Calculated properties

Crystal & System & Method & Remark & Activation barrier (from an intermediate) [eV] & Transition-state energy (relative to the separated reactants) [eV] & Reverse barrier (from the adsorbed products) [eV] & Overall barrier (largest rise from any state to a later one, desorption included) [eV] \\
\hline
amorphous SiO2 with 4.1 OH/nm² & reaction O-H* + SiH3(NEt2) → O-SiH3* + HNEt2 (first ligand exchange), 1.45 nm² surface cell & ωB97M-V//r2SCAN+rVV10 & r2SCAN+rVV10 missed its lab check on barriers; one patch of a glass that a learned potential made & 0.14 & -0.94 & 0.40 & 0.64 \\